DFT results

| crystal | space group | theory | result |
|---|---|---|---|
| Ba₂InO₃Cl | P4/nmm | HSE06 | calculated least direct gap 4.19 eV |
| calcium hexafluoroplumbate (CaPbF₆) | Fm-3m | r2SCAN0 | net moment 0.0 μB/atom |
| Ba₃Mn₂MoO₉ | R3m | r2SCAN+U | energy of formation -2.6 eV/atom |
| Nb₄C₃ | Pm-3m | r2SCAN | centre of the filled Nb d states -3.29 eV |